Simulation summary

[r2SCAN on r2SCAN+rVV10 geometries] amorphous SiOₓ with x = 1.5 (modelled as Si44O66), reaction Si-Si + NH3 → Si-NH2 + H-Si of one molecule with one Si-Si bond, at one 2.42 Å bond picked for a low transition state, with the attacked Si bonded to 2 O and 2 Si, and the leaving Si to 2 O and 2 Si at angles of 102°, 111° and 117° to the bond (remark: not checked against measurements; the glass is a bond-switching model): relative energy ΔE of the reactant complex (free gas + empty glass = 0) = -0.02 eV
[LAK with a full core hole on r2SCAN geometries] a-InGaZnO4, O atom (neighbours Ga at 1.84 Å (which has 4 O), Ga at 1.89 Å (5 O), In at 2.14 Å (6 O)), defect-free, melt-quenched sample 7, broadened by 1 eV, energy scale aligned to the experimental peak of ZnO (remark: not checked against measurements; a learned potential made the glass): absolute height of the 1st of 3 peaks in the oxygen K-edge absorption spectrum = 1.19 Mb, O K-edge XANES peak height (absolute cross section, 2nd of 3 peaks) = 0.76 Mb, O K-edge XANES peak cross-section (peak 3 of 3) = 0.51 Mb